When Ir4Co (R-3m) is calculated with DFT-PBEsol, the lowest optical phonon at the zone centre (negative if imaginary) is 72.87 cm⁻¹.

We ran r2SCAN+SOC on Ga substituting for Si (site 2 of 5) in SnSi5 (Cmc21) (1 in 30) and found that its density of states within about 0.4 eV of the Fermi level is 0.073 states/eV per atom.